Simulation summary

| compound | case | functional | remark | total Bader charge of the molecule [e] | greatest distance between bonded atoms of the molecule [Å] | largest atomic displacement u_max (glass atoms only) [Å] | glass strain energy [eV] |
|---|---|---|---|---|---|---|---|
| SiO2 in non-crystalline form | one NH3 molecule, most stable site in a single supercell, center 2.28 Å from the nearest unperturbed host atom, shortest guest–host distance d(N–Si) = 2.03 Å, static | r²SCAN+rVV10 | a learned potential made the glass | 0.06 | 1.023 | 0.27 | 1.12 |